Simulation summary

With GGA-PBEsol, we obtain for LaScIn2N4 in Cmmm a DOS within ~0.2 eV of E_F of 0.077 states/eV per atom.
Calculations on Zr4SnC2As in P-6m2 with GGA-PBEsol (remark: doubtful: the average over energy may be far from the value at the Fermi level itself, and can even change the other way) yield a DOS within ~0.2 eV of E_F of 0.294 states/eV per atom.